Calculated properties

Al₃Nb₃C (Fd-3m); DFT (r2SCAN); ΔE for the lowest-energy site swap of two unlike atoms 2.15 eV
Mn₄Zr₃Si₄ (Immm); DFT (r2SCAN); ΔE for the lowest-energy site swap of two unlike atoms 2.35 eV